| Crystal | Symmetry | System | Method | Remark | Result |
|---|---|---|---|---|---|
| MoWV<sub>2</sub>Zr<sub>2</sub> | No. 12 | - | PBE | - | bulk modulus 173 GPa |
| Mg2Hg3SeTe4 | Imm2 | - | PBE | - | hole mass (harmonic mean over directions) 0.130 m_e |
| CuIn2Se3Br | P1 | -1% uniaxial strain along [100] | PBE | - | energy relative to the unstrained cell 0.202 meV/atom; uniaxial stress, positive in tension -0.156 GPa |
| Sn<sub>2</sub>ZrNbO<sub>8</sub> | No. 115 | - | PBEsol | - | formation energy -2.34 eV per atom |
| Mo2SSe3 | P3m1 | +0.75% biaxial strain in the (0001) plane | GFN1-xTB (tight binding) | doubtful: it relaxed to a cell whose proportions differ from the given one's by over 8% | volume 19.9 Å³ per atom |
| MoPO₅ | No. 85 | - | vdW-DF-cx | - | magnetic moment 0.14 μB per atom |
| AlGa<sub>3</sub>As<sub>4</sub> | No. 156 | - | r2SCAN | - | volume 22.8 Å³ per atom |
| Li6F5Br | P2/m | - | PBE | - | volume 11.3 Å³ per atom |